First-principles data

## RbBrF2 (R-3m)
SOGGA results
harmonic mean of the directional hole effective masses: 2.719 m_e
C11: 21.05 GPa
C12: 11.76 GPa
C13: 13.18 GPa
C33: 23.00 GPa

## Fe3Pd2Pt4Ni3 (P2/m)
HSE results
remark: doubtful: it includes the strain energy of another functional's geometry
formation energy per atom: -0.4 eV atom⁻¹

## CrRu2Rh6 (C2/m)
r²SCAN results
mean density of states in a window of roughly ±0.2 eV centred on EF: 1.060 states/eV per atom

## SnV2S5Te (P3m1)
r²SCAN results
mean density of states in a window of roughly ±0.2 eV centred on EF: 0.123 states/eV per atom
spin polarization near the Fermi level: 84.71 %
largest single-site spin moment (m_max): 1.260 μ_B

## RbCr5S8 (C2/m)
revTPSS results
largest single-site spin moment (m_max): 2.971 μ_B

## Cr2TiW2N5 (P3m1)
OFR2 results
net magnetic moment μ: 0.2 μB/atom

## Ta3Co7RuAl (P3m1)
HSEsol results
net magnetic moment μ: 1.2 μB/atom

## WNi7 (P-6m2)
HSE results
mean density of states in a window of roughly ±0.2 eV centred on EF: 0.348 states/eV per atom

## Sr3HfZrO7 (I4mm)
GGA-PBEsol results
formation energy per atom: -3.3 eV atom⁻¹

## Mg2Y3Sn (P-3m1)
SevenNet-l3i5 (machine-learned potential) results
formation energy per atom: -0.4 eV atom⁻¹

## AuGaSTe (Cc)
DSH results
calculated minimum vertical band gap: 2.846 eV

## SrMg2PbTe4 (P2/m)
SevenNet-l3i5 (machine-learned potential) results
formation energy per atom: -0.9 eV atom⁻¹